First-principles data

DFT-r2SCAN predicts that GaInMgSe4 [I-4] has a refractive index for light polarized perpendicular to the c axis of 2.449 and a refractive index for polarisation parallel to the c-axis of 2.493.

r2SCAN and r2SCAN+rVV10 predicts that Ga2Te2S [Imm2] has a refractive index for polarisation parallel to the a-axis of 2.888, a refractive index for light polarized along the b axis of 2.876 and a refractive index for polarisation parallel to the c-axis of 2.690.

r2SCAN and r2SCAN+rVV10 predicts that Bi2SrBa2 [Cmc21] has a refractive index for polarisation parallel to the a-axis of 2.951, a refractive index for light polarized along the b axis of 2.921 and a refractive index for polarisation parallel to the c-axis of 2.941.

DFT-r2SCAN predicts that InP4N7 [Pmn21] has a refractive index for polarisation parallel to the a-axis of 2.245, a refractive index for light polarized along the b axis of 2.206 and a refractive index for polarisation parallel to the c-axis of 2.192.

DFT-r2SCAN predicts that Cd5OS4 [I-4m2] has a refractive index for light polarized perpendicular to the c axis of 2.381 and a refractive index for polarisation parallel to the c-axis of 2.410.

DFT-r2SCAN predicts that TeO2 [C2] has a refractive index for light polarized along the b axis of 1.939, a refractive index with the optical electric field at polar angle 55° from the z-axis and azimuthal angle 180° from the x-axis of 2.091 and a refractive index with the optical electric field at polar angle 35° from the z-axis and azimuthal angle 0° from the x-axis of 2.312. As measured, TeO2 (phase not stated) has a refractive index of 2.18 (in the basal plane, n_infinity, electronic long-wavelength limit).

r2SCAN and r2SCAN+rVV10 gives CsGeI3 [R3m] a refractive index for light polarized perpendicular to the c axis of 2.617 and a refractive index for polarisation parallel to the c-axis of 2.596.

r2SCAN and r2SCAN+rVV10 gives Bi3SbS6 [Cmc21] a refractive index for polarisation parallel to the a-axis of 3.276, a refractive index for light polarized along the b axis of 3.420 and a refractive index for polarisation parallel to the c-axis of 3.620.